Calculated properties

an O vacancy close to the o-HfO2(100)/a-Al2O3 heterointerface (0.1 Å into the orthorhombic HfO2 from interface 2, at a site bonded to 1 Al + 2 Hf) was studied in TASK (remark: one site in one model; includes a wider rearrangement of the stack; the same calculation in HSE06 missed its lab check), where its effective U for charge state -1 equals -0.08 eV. Cl interstitial near the SiO2/Si3N4 interface (2.5 Å into the amorphous SiO2 from interface 2, bonded to 1 N at charge +1, bonded to 1 Si at charge -1) was studied in r²SCAN (remark: one site in one model; its depth differs with its charge; the same calculation in HSE06 missed its lab check), where its effective U for charge state 0 equals 1.04 eV. Within HSE, Mo on Al's site near the interface of amorphous Al2O3 on amorphous InGaZnO4 (0.6 Å into the amorphous Al2O3 from interface 2, at a site bonded to 4 O) (remark: one site in one model; includes a wider rearrangement of the stack; not converged with the cell's size; an unsure charge correction; this method missed its lab check) is found to have an effective U for charge state +2 of 0.31 eV. Within HISS, extra O atom at an interstitial site near the amorphous HfO2/amorphous In2O3 interface (3.4 Å into the amorphous HfO2 from interface 2, bonded to 3 Hf + 1 O at charge 0, bonded to 3 Hf at charge -2) (remark: one site in one model; its depth differs with its charge; the same calculation in HSE06 missed its lab check) is found to have an effective U for charge state -1 of -0.74 eV.